Calculated properties

When n-type carriers in orthorhombic Ba3SnTeS4 (Cmcm) is calculated with r²SCAN + spin-orbit coupling, the Seebeck coefficient α for a doping density of 1e+18/cm³ at 900 K is -605 uV/K, the Seebeck coefficient α for a doping density of 1e+19/cm³ at 900 K is -408 uV/K, the Seebeck coefficient α for a doping density of 1e+20/cm³ at 900 K is -219 uV/K and the Seebeck coefficient α for a doping density of 1e+21/cm³ at 900 K is -74 uV/K. We ran r²SCAN on orthorhombic MgZn3O4 (Pmn21) and found that its explicit (electron-phonon) part of the temperature derivative of the energy gap at room temperature is -0.43 meV/K, its fixed-lattice el-ph contribution to ΔE_g(ZPR) is -286 meV and its vibrational correction to the static bandgap at room temperature without lattice expansion is -356 meV. We ran r²SCAN+U on tetragonal SnVO4 (I41md) (evaluated at temperature T = 300 K) and found that its intragrain lattice thermal conductivity along a for a grain size of 100 nm is 3.6 W/m-K, its lattice contribution to the thermal conductivity along b within one grain of size 100 nm is 3.6 W/m-K and its κ_L along c in a single 100 nm grain is 4.2 W/m-K. We ran HSE06 on monoclinic Ba2SrCaTe4 (P2/m) and found that its high-frequency relative permittivity is 5.47, its refractive index is 2.34, its optical anisotropy Δn is 0.012, its sub-bandgap reflectance is 0.161 and its α_el is 44.2 Å³ per formula unit. We ran r²SCAN and HSE06 on monoclinic Sr3CuIrO6 (C2/c) and found that its highest infrared-active longitudinal optical mode frequency is 631 cm-1. We ran r²SCAN + spin-orbit coupling on hole transport in tetragonal CsAs4F13 (I-4) (remark: The holes are so heavy that they may hop rather than move in bands, which the calculation assumes) and found that its Seebeck coefficient α for a doping density of 1e+18/cm³ at 900 K is 811 uV/K, its Seebeck coefficient α for a doping density of 1e+19/cm³ at 900 K is 613 uV/K, its Seebeck coefficient α for a doping density of 1e+20/cm³ at 900 K is 414 uV/K and its Seebeck coefficient α for a doping density of 1e+21/cm³ at 900 K is 216 uV/K. When monoclinic Au3SnP7 (P21/m) (evaluated at temperature T = 300 K) is calculated with r²SCAN, the median phonon mean free path for heat conduction is 41 nm, the median group speed of heat-conducting phonon modes is 2.2 km/s and the median τ_ph (heat carriers) is 15 ps. When Sr2FeAlO6 (P4/mmm) is calculated with r²SCAN+U, the average second-order on-site IFC of Sr atoms is 109 N/m, the average second-order on-site IFC of Fe atoms is 326 N/m, the average second-order on-site IFC of Al atoms is 198 N/m and the average second-order on-site IFC of O atoms is 153 N/m. We ran r²SCAN on MgInGaO4 (R3m) and found that its α_e is 1.19, its electron polaron binding energy is 89 meV, its electron polaron effective mass is 0.34 mₑ and its mean polar LO phonon energy is 73 meV. We ran HSE06 + spin-orbit coupling on n-type carriers in orthorhombic ZrSn2Se4 (Pbam) and found that its Seebeck coefficient α for a doping density of 1e+18/cm³ at room temperature is -610 uV/K, its Seebeck coefficient α for a doping density of 1e+19/cm³ at room temperature is -412 uV/K, its Seebeck coefficient α for a doping density of 1e+20/cm³ at room temperature is -220 uV/K and its Seebeck coefficient α for a doping density of 1e+21/cm³ at room temperature is -34 uV/K. We ran r²SCAN+rVV10 on triclinic GaSe2 (P-1) and found that its calculated E_gap is 0.73 eV. When triclinic AgH3C5O3S (P-1) is calculated with r²SCAN, the α_e is 5.03, the electron polaron binding energy is 157 meV, the Fröhlich α (holes) is 4.54, the stabilisation energy of the hole polaron is 137 meV and the mean polar LO phonon energy is 29 meV.